Calculated properties

Within PET-MAD-S 1.6 (machine-learned potential), InGaO3 (R3c) is found to have a lowest ω_opt(Γ) (< 0 if imaginary) of 143.3 cm-1.

Within DFT (LDA), cubic ordered Mg0.75Zn0.25O (Pm-3m, No. 221) (+2% equibiaxial strain in (001), other strain components zero) (remark: doubtful) is found to have a lowest ω_opt(Γ) (< 0 if imaginary) of 172.0 cm-1.

CoFeNi6 (Cmmm) was studied in MEAM (force field), where its lowest ω_opt(Γ) (< 0 if imaginary) equals 144.8 cm-1.

beta-InSe (-1.5% (0001) biaxial strain) was studied in PBE+D3, where its lowest ω_opt(Γ) (< 0 if imaginary) equals 12.14 cm-1.

hexagonal ZnS was studied in DFT (LDA), where its lowest ω_opt(Γ) (< 0 if imaginary) equals 69.89 cm-1.

rutile SnO2 (P4_2/mnm, No. 136) (+1.2% shear deformation between [001] and [100]) was studied in DFT (LDA), where its lowest ω_opt(Γ) (< 0 if imaginary) equals 99.97 cm-1.

monoclinic ordered Ga0.8Al0.2N (Cm, No. 8) was studied in GFN1-xTB (tight binding), where its lowest ω_opt(Γ) (< 0 if imaginary) equals 106.4 cm-1.

Within Tersoff (force field), SiGe (Pmma) (-1.6% uniaxial strain along [001]) is found to have a lowest ω_opt(Γ) (< 0 if imaginary) of 177.7 cm-1.